hydroxylated monoclinic HfO2(-111), with 2.3 terminal OH and 2.3 bridging OH per nm², surface O atom (bonded to 3 Hf, and to Hf of the adsorbate; 1.5 Å below the adsorbate-free surface's top heavy atom) beside the adsorbed product of the step O-H* + O-Hf(NMe2)3* → (O)2Hf(NMe2)2* + HNMe2 (earlier: Hf(NMe2)4 binds at O-H and loses NMe2 as HNMe2), coverage 0.76 per nm² | HSE06 ΔSCF on r²SCAN+rVV10 geometries (remark: its lab check passed, but had no case like this; the product may have lower forms) | O 1s BE (vs. E_vac of the adsorbate-free surface, one-point calibration to experiment): 535.34 eV | E_B(O 1s) − E_B(substrate O 1s): 0.15 eV
a single Ni adatom on one layer of pseudomorphic Ni on Cu(100) | transition-state theory on r²SCAN+rVV10 with PBEsol's prefactor (remark: not checked against measurements; the added element's arrangement is assumed; the prefactor is assumed, and may be tenfold off) | per-path rate constant for adatom exchange with a surface atom at 25 °C: 90 s⁻¹ | per-path rate constant for adatom exchange with a surface atom at 100 °C: 13000 s⁻¹ | per-path rate constant for adatom exchange with a surface atom at 250 °C: 3.6e+06 s⁻¹ | per-path rate constant for adatom exchange with a surface atom at 400 °C: 8.1e+07 s⁻¹
zinc-blende SiGe (F-43m), vacancy of Ge, an ordered alloy, net spin 2 μB at charge -2 and 1 μB at charge -3 | HSE06 (remark: the same atoms are lower as another defect; the spin is unsure; it has rearranged away from the named sites; such values missed their lab check) | Franck–Condon shift d_FC in charge state -3, from the geometry of charge state -2: 0.79 eV
wurtzite Al0.67Sc0.33N(0001) film sandwiched between Ti-terminated TiN(111) electrodes under short-circuit conditions, 8 cation planes thick, ordered alloy with zigzag chains of the rarer cation, rock-salt TiN strained to fit the film, single domain, with 1/3 N added for each outermost cation at its top interface, polarized toward the top interface | spin-polarized r²SCAN+rVV10 on geometries relaxed without spin (remark: not checked against measurements; the electrode is strained by up to 5.6%; includes any change in the interface's reconstruction) | nitrogen addition energy measured from the stoichiometric interface, with an uncorrected N2 reference at 0 K: -2.49 eV per N added
the reactant complex of the gas-phase protolysis InCl3 + N2H4 → In(NH2NH)Cl2 + HCl, singlet | PBE0-D3(BJ)//ωB97X-D3(BJ) (remark: not checked against measurements) | 298 K enthalpy referenced to the isolated reactants: -124.6 kJ/mol
TiN (Fm-3m), under a constant hydrostatic pressure of 4 GPa, in shear on (110) along [1-10], other stresses relaxed, stress and strain counted from the hydrostatic state | RPBE (remark: not checked against measurements; in r2SCAN an instability sets in before the peak) | τ_ideal (true shear stress, first peak): 28.2 GPa | shear strain (engineering) at peak stress: 21 %
gaseous InCl(NMe3), name: chloro(trimethylamine)indium | PBE0-D3(BJ)//ωB97X-D3(BJ) (remark: not checked against measurements) | vertical IP: 7.97 eV | IE_ad: 7.68 eV | EA_ad: 0.22 eV | vertical electron detachment energy of the anion: 0.30 eV
NiAl (Pm-3m, No. 221), nickel-site magnesium, chemical-potential range limited by precipitation of the pure elements or by vacancies forming spontaneously, without other compounds as competing phases | r²SCAN (remark: not checked against measurements) | solution energy of Mg under Ni-rich conditions, relative to bulk Mg: 2.13 eV | solution energy of Mg under Al-rich conditions, relative to bulk Mg: 1.07 eV
OH-terminated amorphous TiO2 (4.1 OH nm⁻²), bis(acetylacetonato)dioxomolybdenum adsorbed, 1.46 nm² supercell | r²SCAN+rVV10 (remark: not checked against measurements; a lower, reacted state exists; one patch of a glass that a learned potential made) | ΔE_ads for the molecularly adsorbed state (negative = stable): -1.78 eV
Ag diffusion along the Σ5(310)[001] STGB in fcc Au | PBEsol (remark: the same calculation in r2SCAN missed its lab check) | segregation energy, E_seg, with respect to the most stable bulk site in Au (negative for attraction): -0.02 eV
gaseous CClBrI2, name: bromochlorodiiodomethane | CCSD(T)//ωB97X-D3(BJ) | vertical IP: 9.31 eV
reaction Al(CH3)2(Cp)* → Al(CH3)(Cp)* + CH3* on Al/Rh-terminated RhAl(110) | r²SCAN+rVV10//rev-vdW-DF2 (remark: the same calculation in rev-vdW-DF2 missed its lab check) | E_a from the adsorbed reactant: 0.13 eV | energy of the activated complex relative to the reactant in the gas phase: -2.69 eV
InGaZnO4 (P2/m, No. 10), pair made of zinc-site lithium and gallium-site silicon, ordered rows of Ga and Zn, defect charge 0, C1 point symmetry | r²SCAN | mean separation of the defect's silicon atom from 4 neighbouring oxygen atoms: 1.659 angstrom | total spin moment m_spin: 0 μ_B
Σ13 [0001](31-40) symmetric tilt boundary in AlB2-type TiB2 | RPBE (remark: not checked against measurements) | W_sep: 5.15 J/m^2
interstitial-type H defect near the boundary of non-crystalline HfO2 on non-crystalline InGa3Zn2O8, 1.4 Å from interface 1 in a-InGa3Zn2O8, bonded to 1 O for q = +1 and to 1 In + 1 Zn for q = -1, E_F at the VBM of a-InGa3Zn2O8, relative to H2 molecules | HISS (remark: one site in one model; includes a wider rearrangement of the stack; not checked against measurements) | E_form(q = -1): 4.52 eV
intermediate minimum on the potential energy surface for the gas-phase ligand exchange TiF4 + Al(C2H5)3 → Ti(C2H5)F3 + Al(C2H5)2F, spin singlet, original and newly formed bonds coexisting | PW6B95-D3(BJ)//ωB97X-D3(BJ) (remark: not checked against measurements) | 298 K enthalpy referenced to the isolated reactants: -76.3 kJ/mol
the gas-phase ion-pair formation e⁻ + GaH(PH3) → Ga(PH3)⁺ + H⁻ + e⁻ | B2GP-PLYP-D3(BJ)//ωB97X-D3(BJ) (remark: not checked against measurements) | 0 K thermochemical threshold energy: 7.50 eV
the reaction Ni(CH2CHCH2)2* + H* → Ni(CH2CHCH2)* + CH3CHCH2* on Ni/Si-terminated NiSi(111) | RPBE//rev-vdW-DF2 (remark: this method puts whole depositions too far uphill) | reaction energy E_rxn, non-interacting separate adsorbates: -1.13 eV
gaseous Mo(NtBu)(OH)2, name: (tert-butylimido)dihydroxomolybdenum | r²SCAN-D4//ωB97X-D3(BJ) (remark: not checked against measurements; a ground state's spin is unsure) | vertical IP: 6.54 eV | IE_ad: 6.43 eV | vertical electron affinity (VEA): 0.16 eV | EA_ad: 0.92 eV
amorphous Al2O3 with 7.2 OH per nm², Xe atom (no bond to the surface) of reacted XeF2 (split into Xe (with no bond to the surface) and 2 × F (on Al)), coverage 0.90 per nm² | PBEsol ΔSCF on r²SCAN+rVV10 geometries (remark: not checked against measurements; one small patch, and a learned potential made the glass; the surface is metastable, as it has a lower form; other products may be lower) | Xe 3d5/2 CLS relative to Xe coordinated to 2 F in an isolated XeF2 molecule: -3.85 eV
the gas-phase reaction [SrEt2]2 → 2 SrEt2 | a collision-limit estimate on PBE0-D3(BJ) (remark: not checked against measurements) | log10 of an upper bound on the high-pressure rate constant in s⁻¹ at 200 °C: -6.8 | log10 of an upper bound on the high-pressure rate constant in s⁻¹ at 300 °C: -2.4 | log10 of an upper bound on the high-pressure rate constant in s⁻¹ at 400 °C: 0.7
gas-phase dissociative ionization e⁻ + Si(iBu)Cl2 → SiCl2 + iBu⁺ (rearranged) + 2 e⁻ | CCSD(T)//ωB97X-D3(BJ) (remark: not checked against measurements) | 0 K thermochemical threshold energy: 8.52 eV
amorphous In-Ga oxide (In:Ga = 1:1), O atom (bonded to 2 In and 1 Ga; 3.28 Å from the defect) at interstitial H (charge -1; as H on metal; nearest metals Ga at 1.8 Å, In at 2.0 Å, In at 2.7 Å, In at 3.1 Å and In at 3.4 Å) | r²SCAN (remark: such values missed their lab check; a learned potential made the glass; usually not the lowest form at this charge; includes a lasting rearrangement of the glass) | oxygen-17 quadrupolar coupling C_Q: 5.75 MHz | electric field gradient asymmetry parameter: 0.59
reactant complex of the gas-phase reaction Al(CH3CH(CH3)O)(CH3)2 + Si(OCH3)(OSiH3)3 → Al(CH3CH(CH3)O)(CH3O)(CH3) + Si(CH3)(OSiH3)3, singlet; second reactant: a molecular model of a methoxy group; surface modeled: silica | ωB97M-V//ωB97X-D3(BJ) (remark: not checked against measurements) | 298 K enthalpy referenced to the isolated reactants: -104.3 kJ/mol
h-BN (P63/mmc, No. 194), pair made of a vacant boron site and hydrogen in an interstitial position, at the measured lattice, charge -1, spin 1/2, about C2v symmetry, nucleus: N with 3 B at 1.43 to 1.47 Å, 2.45 Å from the atom with the most spin, mean of 2 alike | r²SCAN on HSE06 geometries (remark: in a test radical the isotropic part was over 25% off the all-electron value) | ¹⁴N Fermi contact hyperfine constant: 7.87 MHz | b(¹⁴N) in A∥ = a + 2b: 1.45 MHz
a parallel bilayer of Bi2Se3 on InSe in AbbA CaBcA stacking, sites lettered from the bottom, anions in capitals, strained to a common lattice | LDA (remark: not checked against measurements) | calculated bandgap: 0.60 eV
bare (100) face of W, one impact of a neutral 8 eV He atom, normal incidence, impact parameters 1.86 and 1.91 Å to two top-layer W atoms, slab at 0 K, depth measured from the topmost host atom, positive inward | r²SCAN molecular dynamics (remark: one trajectory, not a mean) | slab kinetic energy at 22.8 fs: 0.14 eV | slab kinetic energy at 26.6 fs: 0.30 eV | slab kinetic energy at 41.2 fs: 0.87 eV | slab kinetic energy at 49.7 fs: 0.83 eV | slab kinetic energy at 53.4 fs: 0.74 eV | slab kinetic energy at 60.7 fs: 0.55 eV
reaction Ru(acac)2(CO)2(g) + 8 AlH3(N(CH3)3)(g) → RuAl6(s) + 2 AlH2(acac)(g) + 8 N(CH3)3(g) + 2 CO(g) + 10 H2(g), acac: acetylacetonate | RPBE//rev-vdW-DF2 (remark: this method missed its lab check, putting depositions too far uphill) | electronic energy change of the reaction, ΔE: -4.53 eV | Gibbs free energy of reaction at 200 °C and 1 bar partial pressure of each gas: -13.02 eV | Gibbs free energy of reaction at 300 °C and 1 bar partial pressure of each gas: -14.64 eV | Gibbs free energy of reaction at 400 °C and 1 bar partial pressure of each gas: -16.28 eV
non-crystalline In–Ga–Zn oxide with [In]:[Ga]:[Zn] = 3:1:1, O atom (bonded to 3 In and 1 Ga; 3.33 Å from the defect) at an O vacancy holding one H (charge -1; as H on metal; the missing O was bonded to 2 In and 2 Zn; nearest metals Ga at 1.6 Å, In at 1.6 Å, Zn at 2.1 Å, Ga at 3.2 Å and Zn at 3.4 Å) | LAK on r²SCAN geometries (remark: such values missed their lab check; a learned potential made the glass; it may ionize in a larger cell; metals trap two of the electrons, and in HSE06 such forms are almost never as stable as charge +1) | oxygen-17 quadrupolar coupling C_Q: -2.68 MHz
β-Si3N4 (P63/m), Ga on Si's site, with the pure elements as reservoirs | HSE06 (remark: not checked against measurements) | defect formation energy with E_F halfway between the VBM and CBM: 1.61 eV | preferred defect charge q with the electron chemical potential at mid-gap: -1 e | charge-state 0 formation energy (E_F at the VB maximum): 3.85 eV | charge-state -1 formation energy (E_F at the VB maximum): 4.50 eV
bare Ru(0001) slab, reaction Ru(EtCp)2 → C14H17Ru* + H* (by C-H scission; Ru(EtCp)2 = bis(ethylcyclopentadienyl)ruthenium) at a full inhibitor layer of trimethoxy(propyl)silane (bound by Si(nPr)(OMe)3 → SiC6H15O3* + ½ H2; 1.9 per nm²), less one molecule per cell,, 1.57 nm² supercell | r²SCAN+rVV10 | d(C–H) of the reacting pair at the TS: 1.37 angstrom | d(H–Ru) of the reacting pair at the TS: 1.74 angstrom | d(C–Ru) of the reacting pair at the TS: 2.20 angstrom
gas-phase reaction AlCl2(hmds) → AlCl2 + hmds, hmds: bis(trimethylsilyl)amido | PBE0-D3(BJ) | Al-L bond length in the reactant (L = leaving ligand, bound through N): 1.769 angstrom | cumulative Wiberg-Mayer bond order of the leaving ligand to the remaining fragment: 0.78 | reciprocal of the compliance constant of the bond that breaks: 366 N/m | total Bader charge of the departing ligand in the reactant complex: -0.79 e | bond snapping energy (electronic, unrelaxed fragments): 472 kJ/mol